First-principles data

compound	system	theory	remark	result
amorphous Al2O3 with 7.2 OH per nm²	reaction O-H* + Zr(NMe2)4 → O-Zr(NMe2)3* + HNMe2 (Zr(NMe2)4 = tetrakis(dimethylamido)zirconium), 1.11 nm² cell	HSE06-D3(BJ)//r2SCAN+rVV10	r2SCAN+rVV10 missed its lab check on barriers; crowded by its periodic images; one patch of a glass that a learned potential made; the slab has a lower form	transition-state energy (relative to the separated reactants) -1.94 eV
bare W(110)	reaction HfCp2Me2 → Hf(C5H5)2Me* + Me* (HfCp2Me2 = bis(cyclopentadienyl)dimethylhafnium) at a full inhibitor layer of (dimethylamino)trimethylsilane (bound by SiMe3(NMe2) → SiC5H14N* + ½ H2; 2.0 per nm²), 1.48 nm² cell	optB88-vdW//r2SCAN+rVV10	not checked against measurements; the inhibitors move aside, over an unknown barrier	transition-state energy (relative to the separated reactants) 1.09 eV; activation barrier (from the adsorbed state) 1.91 eV; shift of the transition-state energy by the inhibitor (inhibited less uninhibited surface, each at its best site) 2.65 eV
non-crystalline SiO2 with 4.1 surface OH groups per square nanometer	reaction O-H* + Ru(tmm)(CO)3 → O-Ru(CO)3(tmm·H)* (Ru(tmm)(CO)3 = tricarbonyl(trimethylenemethane)ruthenium) at a full inhibitor layer of butyl(dimethylamino)dimethylsilane (bound by SiMe2(nBu)(NMe2) + H* → SiC6H15* + C2H7N; 2.1 per nm²), less one molecule per cell,, supercell area of 1.45 nm²	r2SCAN+rVV10	not checked against measurements; from a constrained structure, not a true saddle; one patch of a glass that a learned potential made; the slab has a lower form	transition-state energy (relative to the separated reactants) 0.65 eV; activation barrier (from the adsorbed state) 1.33 eV; shift of the transition-state energy by the inhibitor (inhibited less uninhibited surface, each at its best site) 0.48 eV
hydrogenated amorphous silicon carbonitride (SiCN:H) with 39% H (modelled as Si36N22C28H54)	reaction Si-CH3 + H2 → Si-H + CH4 of one molecule with one Si-CH3 bond, at one 1.87 Å bond picked as typical, with the attacked Si bonded to 1 H and 3 C, and the leaving C to 3 H and 1 Si at angles of 105°, 113° and 114° to the bond	rev-vdW-DF2 on r2SCAN+rVV10 geometries	barely checked against measurements; the glass is a bond-switching model; other bonds change too; probably about 0.2 eV too low, to judge by coupled cluster on molecules	transition-state energy (relative to the free gas and the empty glass) 2.70 eV; activation barrier (from the molecule's lowest state beside the bond) 2.84 eV
amorphous Si3N4 with 4.3 NH2 and 4.3 NH per nm², carrying the product of N-H* + RuCp2 → N-Ru(C5H5)* + CpH	reaction Ru(C5H5)* + H2 → RuH(C5H5)* + H* (with that H on an atom that held the fragment), supercell area of 1.16 nm²	ωB97M-V//r2SCAN+rVV10	not checked against measurements; its edge-sharing tetrahedra may be unusually reactive; one patch of a glass that a learned potential made; the slab has a lower form	transition-state energy (relative to the separated reactants) 0.54 eV; reaction energy (from the separated reactants to the adsorbed products) -0.51 eV
amorphous HfO2 with 6.7 OH per nm²	reaction O-H* + HfCp2Cl2 → O-Hf(C5H5)Cl2* + CpH (HfCp2Cl2 = dichlorobis(cyclopentadienyl)hafnium) at a full inhibitor layer of (dimethylamino)trimethylsilane (bound by SiMe3(NMe2) + H* → SiC3H9* + C2H7N; 2.5 per nm²), less one molecule per cell,, 1.19 nm² cell	HSE06-D3(BJ)//r2SCAN+rVV10	not checked against measurements; from a constrained structure, not a true saddle; one patch of a glass that a learned potential made	transition-state energy (relative to the separated reactants) 1.24 eV; activation barrier (from the adsorbed state) 2.57 eV; shift of the transition-state energy by the inhibitor (inhibited less uninhibited surface, each at its best site) 2.07 eV
bare Ru(0001)	reaction HfCl4 → HfCl3* + Cl* at a full inhibitor layer of hexanethiol (bound by HexSH → C6H13S* + ½ H2; 5.7 per nm²), less one molecule per cell,, 1.57 nm² cell	r2SCAN+rVV10	not checked against measurements; the inhibitors move aside, over an unknown barrier; the top may be a constrained point on the way into the layer	transition-state energy (relative to the separated reactants) 0.58 eV; shift of the transition-state energy by the inhibitor (inhibited less uninhibited surface, each at its best site) 3.40 eV
amorphous Si4O5N2	reaction Si-O + HF → Si-F + H-O of one molecule with one Si-O bond, at one 1.64 Å bond picked for a low transition state, with the attacked Si bonded to 3 O and 1 N, and the leaving O to 2 Si at an angle of 125° to the bond	rev-vdW-DF2 on r2SCAN+rVV10 geometries	barely checked against measurements; a learned potential made the glass; probably about 0.2 eV too low, to judge by coupled cluster on molecules; the attacked bond doesn't fully break	transition-state energy (relative to the free gas and the empty glass) 0.28 eV; activation barrier (from the molecule's lowest state beside the bond) 0.50 eV